Calculations on MnSbS₂Cl (space group Pnma, no. 62) with r2SCAN+rVV10 yield a magnetic moment of 0.00 μB/atom.
Calculations on Li₄BiS₂Br₃ (space group P3m1, no. 156) with r2SCAN with spin-orbit coupling yield a valley splitting of the valence edge in r2SCAN of 6 meV.
With r2SCAN+rVV10, we obtain for CsFe₂TeSe₂ (space group Cmcm, no. 63) a formation energy of -0.72 eV/atom.
With PBE, we obtain for La₂Cu₂I (space group P6₃/mmc, no. 194) a volume of 28.0 Å³/atom.
With r²SCAN, we obtain for NiTi₂S₄ (space group C2/m, no. 12) a density of 4.12 g/cm³, an energy above competing phases of 8 meV/atom and a cohesive energy of 5.03 eV/atom.
Calculations on Cs₄BSe₂I₃ (space group C2/m, no. 12) (spin-paired calculation) with r²SCAN yield a volume of 44.2 Å³/atom.
As measured, LiNiO2 (layered, R-3m) has a density of 4.8 g/cm³ (theoretical (crystallographic) density). Calculations on lithium nickel oxide (space group P2₁/c, no. 14) with r²SCAN yield a density of 4.86 g/cm³, an energy above competing phases of 0 meV/atom and a cohesive energy of 4.53 eV/atom.
In the lab, BaC2 (I4/mmm) shows a formation enthalpy of -18 kcal/mol (298 K). Calculations on BaC2 (space group C2/c) with r2SCAN+rVV10 yield a formation energy of -0.09 eV/atom.
Calculations on Li₈Pd₉Pb₃ (space group R3̄m, no. 166) with PBE yield a formation energy of -0.35 eV/atom.
With PBE, we obtain for Rb₂AuAs (space group Cmcm, no. 63) a magnetic moment of 0.00 μB/atom.
As measured, TlS (I4/mcm) has a band gap of 0.9 eV. Calculations on thallium monosulfide (space group P6̄2m, no. 189) with HSE06 yield a theoretical band gap of 1.72 eV.
With r2SCAN+rVV10, we obtain for Ta₂O₃F₄ (space group P2₁/m, no. 11) a formation energy of -3.28 eV/atom.
Calculations on La₂NiO₃F₂ (space group Cccm, no. 66) with r2SCAN+U yield a largest atomic moment of 1.67 μB, a magnetisation of 0.00 T and a lead of parallel spins over the best other order of -81 meV per magnetic atom.
Calculations on YAu₆In (space group Pmm2, no. 25) with PBE yield a bulk modulus of 106 GPa.
Calculations on Fr₂Zn₃S₄ (space group Ibam, no. 72) with HSE06 yield a volume of 27.0 Å³/atom.
Calculations on NaZnN (space group P6₃/mmc, no. 194) with r²SCAN yield a density of 4.20 g/cm³, an energy above competing phases of 5 meV/atom, a cohesive energy of 2.55 eV/atom and a states at Fermi level of 0.00 per eV per atom.
Calculations on RbBeAs (space group P4/nmm, no. 129) with r²SCAN yield a density of 3.97 g/cm³, an energy above competing phases of 141 meV/atom and a cohesive energy of 2.89 eV/atom.
Calculations on Tl₂MnGeTe₄ (space group I4̄2m, no. 121) with r²SCAN yield a bulk modulus of 24 GPa.
Calculations on BaWON₂ (space group P3m1, no. 156) with r²SCAN yield a volume of 13.6 Å³/atom.
With r²SCAN, we obtain for CuNi₂O₃ (space group C2/m, no. 12) a density of 6.81 g/cm³, an energy above competing phases of 19 meV/atom and a cohesive energy of 4.63 eV/atom.
With PBE, we obtain for LiRh₆Ga (space group Cmmm, no. 65) a magnetic moment of 0.00 μB/atom.
Calculations on TlInO2Cl2 (space group Pmm2) with HSE06 yield a theoretical least direct gap of 2.97 eV.
Calculations on LiRhVO₄ (space group Imma, no. 74) with r²SCAN yield a theoretical least direct gap of 0.75 eV.
Calculations on hexagonal dimanganese phosphide with r²SCAN (remark: the magnetic order is undecided) yield a magnetic moment of 1.37 μB/atom.